compound, space group, method, remark, ω_max(Γ) [cm⁻¹]
ScCo2Ga4, R-3m, MACE-MPA-0 (machine-learned potential), without LO-TO splitting, 271
rhombohedral CsSe3Cl, "R3m, No. 160", AM05, without LO-TO splitting, 287
Sc5PdGa4, P4/mmm, GGA-PBEsol, without LO-TO splitting, 261
Ti4B2SnPb, P2/m, HSE06 hybrid DFT, without LO-TO splitting, 666
TaNbS8, P422, PET-OMat-S (machine-learned potential), without LO-TO splitting, 386
CoTi2Cu2, P-3m1, EAM (force field), without LO-TO splitting, 293
In3PtAu2, P4/mmm, GGA-PBEsol, without LO-TO splitting, 167
trigonal Cd5MgS5Te, "P3m1, No. 156", GGA-PBEsol, without LO-TO splitting, 354
triclinic C7H10O5, "P1, No. 1", MACE-MPA-0+D3(BJ) (machine-learned potential), without LO-TO splitting, 3310
orthorhombic SrP6, "Fddd, No. 70", PET-OMat-S (machine-learned potential), doubtful: it relaxed to a cell whose proportions differ from the given one's by over 8%; without LO-TO splitting, 403
trigonal KIrO2, "P-3m1, No. 164", GGA-PBEsol, without LO-TO splitting, 512
orthorhombic Fe6Pd5Ni, "Immm, No. 71", GGA-PBEsol, without LO-TO splitting, 259
rhombohedral Au3NbSeTe3, "R3m, No. 160", MACE-MPA-0+D3(BJ) (machine-learned potential), without LO-TO splitting, 242
tetragonal TiNbSn2As2, "P4mm, No. 99", GGA-PBEsol, without LO-TO splitting, 282
tetragonal TaPt3, "I4/mmm, No. 139", GGA-PBEsol, without LO-TO splitting, 181
orthorhombic Sr4AuAg3, "Pmm2, No. 25", GGA-PBEsol, doubtful: it relaxed to a cell whose proportions differ from the given one's by over 8%; without LO-TO splitting, 128